We ran r²SCAN on LaP2Th (No. 166) and found that its resistivity at 300 K of a square wire 8 nm wide in r2SCAN is 40.9 μΩ cm.

When ordered ScIn0.5Al0.5 (No. 225) is calculated with a learned potential, quasi-harmonic to first order, on a structure that the potential relaxed and DFT didn't, the thermal expansion along c at 300 K by a learned potential is 14.9 10⁻⁶/K.

When Br4LiNaSb (No. 119) is calculated with r2SCAN+rVV10, for the best-conducting or the mean polarisation, the energy of the lowest plasmon for the best-conducting or the mean polarisation is 2.59 eV.

When ordered Cs0.75Na0.25Ge (No. 63) is calculated with HSE06, the calculated least direct gap is 1.78 eV.

We ran r²SCAN on Ni2InSn3 (Fmm2) and found that its density is 8.78 g/cm³, its energy above competing phases is 92 meV/atom, its cohesive energy is 3.66 eV/atom and its states at Fermi level is 0.38 per eV per atom.

When ordered Cd0.5Zn0.5Se (No. 160) is calculated with r2SCAN+rVV10, the net magnetic moment is 0.0 μB per atom.

When AlGe3Si6 (No. 119) is calculated with r²SCAN, the rise of pressure for each kelvin at fixed volume and 300 K by r2SCAN is 0.83 MPa/K.

When double perovskite Cs2F6InK is calculated with r²SCAN, the electronic permittivity is 2.19, the lowest optical vibration at Γ is 31 cm⁻¹ and the highest vibration at Γ, with the longitudinal shift is 502 cm⁻¹.